Calculated properties

compound, theory, remark, RI at 633 nm
melt-quenched amorphous SiC0.241N0.611 (2.894 g/cc), r2SCAN with HSE06's shift, a learned potential made the glass; this method failed a lab check: refractive index, 2.699